Calculated properties

Within rev-vdW-DF2, RuCp2 adsorbed on Ru(10-15) (remark: some starts fell apart, so it may be short-lived) is found to have a shortest Ru-Ru bond length at the adsorbate/surface interface of 2.56 Å, a nearest surface Ru distance from adsorbate C of 2.14 Å, a longest carbon-carbon bond length in the adsorbate of 1.50 Å and a largest Ru-C bond length inside the adsorbate of 2.50 Å.